Simulation summary

Calculations on P_Al at the Σ3 (111)[1-10] STGB in CsCl-type IrAl (1 solute atom per 0.62 nm²) with RPBE (remark: not checked against measurements; the fracture surfaces are metastable) yield a change in Griffith work of interfacial separation per solute atom (Rice-Wang, negative if embrittling), solute at the energetically preferred site on either fracture surface of -1.71 eV. With ωB97X-D3(BJ), we obtain for gaseous CClI⁺ (doublet, cation of: chloroiodomethylene) a zero-point energy of 0.121 eV. With r²SCAN-D4//PBE0-D3(BJ), we obtain for the gas-phase reaction SnMe3(OSiH3) → SnMe2(OSiH3) + Me a bond dissociation enthalpy (BDE) at 298 K of 262.2 kJ/mol. Calculations on P42/nmc ZrO₂ containing 3.12 cation% Al, 3.12 cation% Sc and compensating vacancies on 1.56% of O sites (cell and ions relaxed to zero stress, single Zr₃₀AlScO₆₃ SQS cell) with r²SCAN (remark: not checked against measurements) yield a min(apc, bpc, cpc) of 5.083 angstrom, an intermediate pseudocubic lattice constant of 5.084 angstrom and a largest pseudocubic lattice parameter of 5.201 angstrom. Calculations on the reaction HF(g) → HF(surface, split or whole) on previously adsorbate-free (10-10) face of AlN loaded with 9.7 HF per square nanometer (periodic surface cell, 0.93 nm² in area) with RPBE//r²SCAN+rVV10 (remark: not checked against measurements; a rebuilt layer, which a real surface needn't reach) yield a mean energy change of the reaction on going from zero to this coverage of -2.30 eV and a mean reaction energy between 6.5 nm⁻² and this coverage of -0.72 eV. With rev-vdW-DF2, we obtain for CH₂CH* dissociation to C₂H₂* + H* at the (211) surface of rhodium (remark: not checked against measurements) an energy of reaction with all species adsorbed separately of -0.49 eV. Calculations on nickel diffusion by exchange with a vacancy in TiAlN₂ in I4₁/amd (ordered compound, not a random alloy, X_N–V_N pair (X = migrating atom)) with RPBE on r²SCAN geometries (remark: the same calculation in r2SCAN missed its lab check) yield a Q at fixed vacancy concentration of 2.34 eV. Calculations on gaseous Ru(allyl)Cl(CO)3 (name: (allyl)tricarbonylchlororuthenium) with ωB97M-V without VV10//ωB97X-D3(BJ) (remark: not checked against measurements) yield an orientationally averaged static electronic polarizability of 19.1 Å³. Calculations on the Σ11 (554)/(-1-18)[1-10] asymmetric tilt grain boundary in bcc Ta with r²SCAN (remark: this method missed its lab check) yield a grain boundary formation energy of 1.488 J/m² and a ΔV/A of 0.12 angstrom. Calculations on Y-doped polar orthorhombic Hf₀.₅Zr₀.₅O₂ (Pca2₁) with Y on 6.25% of cation sites and charge-compensating vacancies on 1.56% of O sites ((111) layer under equibiaxial strain of -3%, one Hf₁₅Zr₁₅Y₂O₆₃ special quasi-random cell, domain-wall-free polarization reversal through the tetragonal phase) with LDA (remark: the same calculation in r2SCAN+rVV10 missed its lab check; real films switch at far lower fields) yield a forward intrinsic coercive field (maximum-slope estimate from the switching path) of 9.2 MV/cm and an intrinsic Ec from the steepest slope of the path (backward) of 11.1 MV/cm. With LAK on r²SCAN geometries, we obtain for a Zn atom (bonded to 4 O; to 3 O without the defect; 2.18 Å from the defect) at an O vacancy (charge +2; the missing O was bonded to 1 Ga and 2 Zn; nearest metals Zn at 2.2 Å, Ga at 2.3 Å, Zn at 2.5 Å, Zn at 3.1 Å and Ga at 3.7 Å) in low-density a-InGaZnO₄ model with ρ = 5.53 g·cm⁻³ (remark: such values missed their lab check; a learned potential made the glass) a ⁶⁷Zn quadrupole coupling constant (C_Q) of -28.5 MHz. With r²SCAN+rVV10, we obtain for chromium substituting for molybdenum next to one hydrogen adatom in free-standing monolayer 2H-MoS₂ (remark: not checked against measurements) a formation energy when neutral (from bcc Cr, H2 gas and bcc Mo) of 1.85 eV.